Ge(110):H (1 H per top Ge), etch step (*Ge)(*GeH)GeF2 + F2(g) → (*GeH)GeF3 + *GeF (F2 breaking the Ge-Ge back bond; once the site has reacted with 1 HF), cell area 1.36 nm² by r²SCAN+rVV10 → product Ge–F bond length (shorter of the two newly formed bonds) 1.73 Å, length of the longer of the two newly formed Ge-F bonds in the product 1.79 Å